{"compound": "AgCu2PS4(110)/trigonal La2O3(0001)", "method": "r2SCAN+rVV10", "W_sep [J m-2]": 0.397, "shortest distance across the interface [Å]": 1.91, "interface dipole barrier [eV]": 0.554}
{"compound": "HfGe2(010)/Cu(100)", "method": "r2SCAN+rVV10", "W_sep [J m-2]": 2.95, "shortest distance across the interface [Å]": 2.47, "contact potential difference Φ(HfGe2) − Φ(Cu) [eV]": -0.680}